CuAuRb$_2$Te$_2$, slab model of the (100) surface, about 8 Å thick, orientation given in the ordered crystal's axes, with cesium in place of the outermost rubidium
functional: r2SCAN
share of 193 nm light that the free film absorbs: 10.24 %